When a film with its surfaces parallel to the (100) planes of SnZn2Sc2 (about 10 Å thick (on the ordered crystal's own axes), with Hf for the outermost Sc) is calculated with v2-sregTM, the calculated band gap is 0.00 eV. When α-lithium iodate(10-10) (4.7 Å film) is calculated with SCAN, the ionization energy is 6.53 eV. We ran HSE on MnAu14Ge [Amm2] and found that its density of states within about 0.4 eV of the Fermi level is 0.297 states/eV per atom, its spin polarisation near the Fermi level is -1.48 % and its largest spin moment on one atom is 4.539 μB. When Al substituting for Ge in V7Ge [Pm-3] (1 in 4) is calculated with r2SCAN+D3(BJ)-ATM, the density of states within about 0.4 eV of the Fermi level is 1.009 states/eV per atom. When PdCoP(100) [P4/nmm, No. 129] (3.6 Å film) is calculated with HSE (remark: doubtful), the density of states within about 0.2 eV of the Fermi level is 0.329 states/eV per atom. We ran BEEF-vdW on Zn8Pd6MnTi [I4/mmm, No. 139] (remark: doubtful) and found that its net magnetic moment is 0.16 μB/atom. When calcium on the niobium site (Ca_Nb) in NbTe4 (niobium tetratelluride) [C2/c, No. 15] (1 in 6) is calculated with vdW-DF3-opt1 (remark: doubtful), the substitution energy is -0.74 eV. When Al3FeMn2(101) [P4/mmm, No. 123] (5.4 Å film) is calculated with GGA-PBEsol, the work function is 4.04 eV. When ordered Sn0.5Ge0.5O [Pc, No. 7] is calculated with r2SCAN+rVV10, the volume is 17.2 Å³/atom. When the (010) surface of Zr2CoSi2 [C2/m] (3.8 Å film) is calculated with r²SCAN, the density of states within about 0.2 eV of the Fermi level is 0.987 states/eV per atom. We ran HSEsol on AuCs2H5(100) [I4mm, No. 107] (12.4 Å film) and found that its calculated band gap is 2.36 eV. We ran r²SCAN on ordered Ba2.5Sr0.5TaN3 [Amm2, No. 38] and found that its mean electron effective mass is 0.49 m_e. When Ga4YMg2(100) [C2/c, No. 15] (8.1 Å film) is calculated with HISS, the density of states within about 0.2 eV of the Fermi level is 0.419 states/eV per atom. We ran BEEF-vdW on a neutral carbon monovacancy (V_C) (next to 6 Ta) in ordered Ta1.5Nb1.5WC2 [P3m1, No. 156] (48-atom cell) and found that its density of states within about 0.4 eV of the Fermi level is 0.437 states/eV per atom. When HCdOF [Pmn21, No. 31] is calculated with HSE12s, the calculated band gap is 4.12 eV. We ran r²SCAN on a neutral antimony monovacancy (V_Sb) in Ni5MnSb [P4/mmm, No. 123] (28-atom cell) and found that its density of states within about 0.4 eV of the Fermi level is 0.755 states/eV per atom, its spin polarisation near the Fermi level is -32.56 %, its net spin moment of the cell is 24.08 μB and its largest spin moment on one atom is 3.663 μB.